Calculations on vacancy-ordered double perovskite Cs2SnCl6 with LDA yield a G_VRH of 10.70 GPa, a Young's modulus (Voigt–Reuss–Hill average) of 27.45 GPa, a single-crystal elastic constant C11 of 30.79 GPa, a single-crystal elastic constant C12 of 16.10 GPa and a single-crystal elastic constant C44 of 13.78 GPa.
Calculations on CsSi (I41/acd) (+2.25% (100) biaxial strain) with PBEsol yield a c lattice constant of 18.62 angstrom, a ρ_calc of 3.654 g/cm^3, a mean nearest-neighbour distance of 3.055 angstrom, a shortest Si nearest-neighbour distance of 2.428 angstrom, a distance from silicon to the furthest atom in its first coordination sphere of 2.440 angstrom and an ε_⊥ (normal to the (100) plane) of -1.893 %.